Simulation summary

a-C:H with a hydrogen content of 36 at.% (simulation cell C<sub>96</sub>H<sub>54</sub>), one CO2 molecule, bottleneck of a single cell, C17 ring, center 1.46 Å from nearest unperturbed host atom, min. contact O–H 1.98 Å by r2SCAN+rVV10 (remark: the glass is a bond-switching model; for the intact gas, which may also react with the glass) -> length of the hop over the barrier 4.4 Å, largest net move of an atom of the glass in the hop over the barrier 1.2 Å, barrier of that single hop from its shallower side (at coarser settings) 0.17 eV, barrier of that single hop from its deeper side (at coarser settings) 1.57 eV
SiF<sub>2</sub> on a NiSi(010) surface terminated by both Ni and Si atoms (indexed with b < a < c) by r2SCAN+rVV10//rev-vdW-DF2 (remark: the same calculation in rev-vdW-DF2 missed its lab check; some starts fell apart, so it may be short-lived) -> adsorption energy (negative if bound) -2.72 eV, formation energy (against HF(g), SiH4(g) and H2(g)) -3.57 eV
aqueous cleavage of the Hf-N bond of Hf(NH2)3-NHHf(NH2)3 (a cluster model of a nitrogen-rich nitride of Hf) by HCl, with 3 extra waters treated explicitly, 1 mol L⁻¹ preassembled etchant, metal first coordinates the incoming group by r2SCAN-D4/SMD//B3LYP-D4 (remark: this method missed its lab check; the change with temperature is unreliable; rough, as its top isn't a saddle; the metal has fewer neighbors than in many solids, so may react far more easily than its film; the metal may hold too few waters; ωB97M-V's barriers on metals are below measured ones; forms with a further bridge, which can be much lower, were left out) -> log10 of the Eyring rate per bond in s⁻¹ (80 °C, 1 mol/L of preassociated etchant) 5.6
self-trapped holes (a peroxide at charge +2) in amorphous In-Zn oxide (In:Zn = 1:5), on atoms within a few Å of an O site at the top of the valence band, originally bonded to Zn at 1.88 Å, Zn at 2.01 Å, Zn at 2.06 Å, Zn at 2.09 Å, Fermi level at the conduction band minimum, against the perfect film by r2SCAN (remark: a learned potential made the glass; not checked against measurements, and a related check on crystals missed; a single hole may be bound too weakly; one site in one model; the holes would rather be in the valence band) -> formation energy (charge +1) 0.96 eV
reaction Mo(C6H6)2(g) + 3 (CH3)2NNH2(g) → Mo(s) + 3 CH3NCH2(g) + 9/2 C2H4(g) + 3 HCN(g) by optB88-vdW//rev-vdW-DF2 (remark: this method missed its lab check, putting depositions too far uphill) -> electronic reaction energy 4.57 eV, reaction free energy with each gas at 1 bar (200 °C) -1.71 eV, reaction free energy with each gas at 1 bar (300 °C) -2.87 eV, reaction free energy with each gas at 1 bar (400 °C) -4.02 eV
Cu_W at the (211) twin boundary in C11b WSi<sub>2</sub>, one W atom replaced by solute per 0.85 nm² of GB, 1.6 Å from the boundary plane by r2SCAN (remark: not checked against measurements) -> segregation energy from a substitutional site in bulk WSi2 (negative if bound) -1.02 eV
a-InGaZnO<sub>4</sub> model prepared by cooling at 270 K/ps, Zn atom (bonded to 3 O and 1 H; to 4 O without the defect; 1.79 Å from the defect) at an O vacancy holding one H (charge +1; as H on metal; the missing O was bonded to 1 In, 1 Ga and 2 Zn; nearest metals Ga at 1.9 Å, In at 2.2 Å, Zn at 2.3 Å, Zn at 2.5 Å and Zn at 3.6 Å) by LAK on r2SCAN geometries (remark: such values missed their lab check; a learned potential made the glass; includes a lasting rearrangement of the glass) -> quadrupole coupling C_Q of ⁶⁷Zn -32.0 MHz
Rh (space group Fm-3m, cubic), Hf substituting for Rh at an intrinsic stacking fault (ISF) on (111) by r2SCAN (remark: not checked against measurements) -> segregation energy (on the site nearest the fault plane, negative if bound) -0.202 eV
bare Cu(111) surface, surface Cu atom (bonded to 9 Cu, and to Cl and Mo of the adsorbate; 0.1 Å above the adsorbate-free surface's top heavy atom) beside the adsorbed product of the step MoOCl4 → MoOCl3* + Cl*, adsorbate coverage of 1.14 per nm² by RPBE ΔSCF on r2SCAN+rVV10 geometries (remark: its lab check passed, but had no case like this; may be in another magnetic state; the product may have lower forms) -> core-level Cu 2p3/2 binding energy (from the Fermi level, calibrated to one measured line) 932.61 eV, core-level Cu 2p3/2 binding-energy shift (relative to the substrate's own line) -0.20 eV
(0001) surface of ruthenium with every fcc hollow occupied by one hydrogen atom, O atom (in HO4Ru; bonded to Ru; one of 2 alike) of reacted RuO4 (turned into HO4Ru (with H from the slab, on Ru)), adsorbate coverage of 0.99 per nm² by PBEsol ΔSCF on r2SCAN+rVV10 geometries (remark: not checked against measurements; other products may be lower) -> core-level O 1s binding-energy shift (relative to O bonded to Ru in gaseous RuO4, after adding the adsorbate-free surface's work function) -4.85 eV
a Si dangling bond (backed by two Si and one O) near the interface of Hf0.5Zr0.5O2/SiO2 on Si(001), 0.6 Å into the Si from interface 1, the upper (001) face of Si against SiO2 by r2SCAN (remark: one site in one model; one charge is only metastable; the same calculation in HSE06 failed its lab check) -> transition level above valence band of Si (0/-1) 1.07 eV
cubic AlAs, interstitial palladium atom by HSE06 (remark: a lower state may be missing; this method missed its lab check on levels) -> zero phonon line (electron capture at charge +1) 1.85 eV, relaxation energy (electron capture at charge +1) 0.32 eV, emission peak if radiative (electron capture at charge +1) 1.53 eV, emission width at 300 K (electron capture at charge +1) 0.32 eV
polar orthorhombic (Pca21) ZrO<sub>2</sub> with Sb on 6.25% of the cation sites and compensating vacancies on 1.56% of the O sites, no applied stress, random alloy modelled by one Zr<sub>30</sub>Sb<sub>2</sub>O<sub>63</sub> SQS, single-domain, axis convention: 1 the longest axis, 3 parallel to P on the fluorite-referenced branch by r2SCAN+rVV10 (remark: not checked against measurements) -> piezoelectric constant e33 -1.37 C/m², piezoelectric constant e31 -1.58 C/m², piezoelectric constant e32 -1.67 C/m², piezoelectric constant e15 -0.28 C/m², piezoelectric constant e24 0.69 C/m²
one V adatom on unsupported graphene with a double vacancy whose 4 dangling bonds are each capped by one H, at the highest point of the minimum-energy path through the sheet by r2SCAN+rVV10 -> distance from the sheet's mid-plane 0.00 Å, Bader charge of V 1.29 e, Hirshfeld moment of V 1.70 μB, net spin moment 1 μB, shortest V-H distance 1.90 Å, shortest V-C distance 2.07 Å
α-AlF<sub>3</sub> (space group R-3c, rhombohedral), tin at the aluminum position by HSE06 -> distance from the Sn atom to its nearest neighbour, F (charge +1) 1.94 Å, displacement of the Sn atom from the lattice site (charge +1) 0.00 Å, distance from the Sn atom to its nearest neighbour, F (charge 0) 2.08 Å, displacement of the Sn atom from the lattice site (charge 0) 0.02 Å, distance from the Sn atom to its nearest neighbour, F (charge -1) 2.21 Å, displacement of the Sn atom from the lattice site (charge -1) 0.36 Å
ion-pair production in the gas phase (e + InHBr → InH⁺ + Br⁻ + e) by CCSD(T)//ωB97X-D3(BJ) (remark: not checked against measurements) -> thermochemical threshold energy at 0 K 6.89 eV